Simulation summary

1. Li2MgHgF6 (R3), +2% uniaxial strain along [0001]: MACE-MPA-0 (machine-learned potential) energy relative to the unstrained cell 0.875 meV/atom, uniaxial stress, positive in tension 1.152 GPa
2. α-quartz silica (P3_221), uniaxial strain ε = +0.5% along [0001]: r2SCAN meta-GGA energy relative to the unstrained cell 0.102 meV/atom, uniaxial stress, positive in tension 0.515 GPa
3. tetragonal As5 B1 Ga2 In2 (I-4m2), uniaxial strain ε = +3% along [110]: DFT-LDA energy relative to the unstrained cell 4.507 meV/atom, uniaxial stress, positive in tension 2.229 GPa
4. tetragonal N1 Zr2 (I4_1/amd), +4.5% (001) biaxial strain: PET-OMat-S (machine-learned potential) energy relative to the unstrained cell 57.56 meV/atom, mean in-plane stress, positive in tension 10.86 GPa
5. rhombohedral Ba3 Lu4 O9 (R3), uniaxial strain ε = +1.5% along [1-100]: r2SCAN meta-GGA energy relative to the unstrained cell 1.872 meV/atom, uniaxial stress, positive in tension 2.480 GPa
6. rhombohedral Bi2 Hf1 Mg1 O6 (R3), +4.5% [11-20]/[0001] shear strain: SevenNet-0 (machine-learned potential) energy relative to the unstrained cell 3.321 meV/atom, shear stress 1.703 GPa
7. rhombohedral Cd1 F6 Pb1 (R-3), -1.5% (0001) biaxial strain: OFR2 energy relative to the unstrained cell 0.946 meV/atom, mean in-plane stress, positive in tension -0.418 GPa
8. spinel silicon nitride, uniaxial strain ε = +1.5% along [111]: r2SCAN meta-GGA energy relative to the unstrained cell 4.353 meV/atom, uniaxial stress, positive in tension 11.49 GPa
9. Y3Rh2Ag (P4/mmm), +0.75% biaxial strain in the (001) plane: PET-OMAD-S (machine-learned potential) energy relative to the unstrained cell 0.938 meV/atom, mean in-plane stress, positive in tension 0.973 GPa
10. orthorhombic Ag1 Cs2 Se4 Ta1 (Fddd), uniaxial strain ε = -1% along [010]: r2SCAN meta-GGA energy relative to the unstrained cell 0.178 meV/atom, uniaxial stress, positive in tension -0.157 GPa
11. orthorhombic ordered Mg0.4Cd0.6S (Imm2), -1% (100) biaxial strain: DFT (PBEsol) energy relative to the unstrained cell 1.297 meV/atom, mean in-plane stress, positive in tension -0.868 GPa
12. rock-salt CdS (Fm-3m), +0.5% uniaxial strain along [111]: r2SCAN meta-GGA energy relative to the unstrained cell 0.109 meV/atom, uniaxial stress, positive in tension 0.482 GPa
13. tetragonal As2 Cs1 Mg4 P1 (P4/mmm), -2% (100) biaxial strain: MACE-MPA-0 (machine-learned potential) energy relative to the unstrained cell 3.275 meV/atom, mean in-plane stress, positive in tension -0.989 GPa
14. ScMnAsO (P4/nmm), -0.5% biaxial strain in the (001) plane: HSE06 hybrid DFT (remark: doubtful) energy relative to the unstrained cell 0.553 meV/atom, mean in-plane stress, positive in tension -1.033 GPa
15. TiPtSi (F-43m), +2% biaxial strain in the (110) plane: r2SCAN meta-GGA energy relative to the unstrained cell 12.44 meV/atom, mean in-plane stress, positive in tension 5.871 GPa
16. cristobalite-type AlPO4 (I-4), -3% biaxial strain in the (001) plane: r2SCAN+rVV10 energy relative to the unstrained cell 3.631 meV/atom, mean in-plane stress, positive in tension -0.951 GPa